First-principles data

| Compound | Space group | System | Functional | Remark | Activation energy of diffusion at a fixed vacancy concentration [eV] |
|---|---|---|---|---|---|
| hexagonal V2AlC | P63/mmc | sodium diffusion by exchange with a vacancy, on Al's site, paired with a vacancy of Al | RPBE on r²SCAN geometries | the same calculation in r2SCAN missed its lab check | 0.80 |